Simulation summary

Crystal	Space group	System	Functional	Formation energy [eV]
Ag3Ga2Sr	P-1, triclinic	neutral carbon in an interstitial position (C_i), 24-atom supercell, referenced to the pure elements	DFT-r2SCAN	2.77